{"formula": "tetragonal TaTiPb2O6", "sg": "No. 123", "xc": "r2SCAN meta-GGA", "calculated band gap [eV]": 0.00}
{"formula": "Ga2Se2Te", "case": "free-standing 2D crystal", "xc": "DFT (PBEsol)", "formation energy [eV per atom]": -0.32}
{"formula": "cubic PtCo", "sg": "No. 221", "xc": "DFT (PBE)", "net magnetic moment [μB per atom]": 1.17, "experiment": "PtCo (tetragonal, P4/mmm): saturation moment per atom = 1.18 μB (low temperature)"}
{"formula": "tetragonal CoCuSr2O6", "sg": "No. 123", "case": "-2% uniaxial strain along [100]", "xc": "DFT (PBEsol)", "density of states within about 0.2 eV of the Fermi level [states/eV per atom]": 0.660, "spin polarisation near the Fermi level [%]": -61.68, "largest spin moment on one atom [μB]": 1.838, "energy relative to the unstrained cell [meV/atom]": 2.429, "uniaxial stress, positive in tension [GPa]": -3.540}
{"formula": "trigonal Sn2GeSeTe2", "sg": "No. 164", "xc": "PET-OMAD-S (machine-learned potential)", "volume [Å³ per atom]": 27.6}
{"formula": "hexagonal SnCdCa", "sg": "No. 189", "xc": "MACE-MPA-0 (machine-learned potential)", "volume [Å³ per atom]": 26.6}
{"formula": "rhombohedral Ni12PrC6", "sg": "No. 166", "xc": "DFT (PBE)", "lattice constant a [Å]": 9.365, "lattice constant c [Å]": 7.468}
{"formula": "cubic perovskite KNiF3", "sg": "Pm-3m", "case": "+0.75% biaxial strain in the (001) plane", "xc": "MACE-MPA-0 (machine-learned potential)", "remark": "not the ground state", "energy relative to the unstrained cell [meV/atom]": 0.607, "mean in-plane stress, positive in tension [GPa]": 0.945}
{"formula": "2H-SnS2", "case": "+4.5% shear strain between [11-20] and [1-100]", "xc": "PET-MAD-S 1.6+D3(BJ) (machine-learned potential)", "energy relative to the unstrained cell [meV/atom]": 6.335, "shear stress [GPa]": 1.969}
{"formula": "Ti2SSe3", "case": "sheet", "xc": "DFT (PBE)", "density of states within about 0.2 eV of the Fermi level [states/eV per atom]": 0.236}
{"formula": "corundum-type In2O3", "sg": "R-3c", "xc": "HSE06 hybrid DFT", "calculated smallest direct gap [eV]": 2.795, "experiment": "In2O3 (cubic, Ia-3): band gap = 2.8 eV"}
{"formula": "hexagonal AlBaPO3F2", "sg": "No. 190", "xc": "SevenNet-l3i5 (machine-learned potential)", "remark": "doubtful: it relaxed to a cell whose proportions differ from the given one's by over 8%", "lowest optical phonon at the zone centre (negative if imaginary) [cm⁻¹]": -525.7}